Simulation summary

With PET-OMAD-S+D3(BJ) (machine-learned potential), we obtain for AlGaNP (space group P3m1) (+2% (0001) biaxial strain) (remark: without LO-TO splitting) a highest-frequency Γ mode without LO–TO splitting of 542 1/cm.